First-principles data

- BeZn2O3 (Imm2, No. 44): HSE06 calculated smallest direct gap 3.575 eV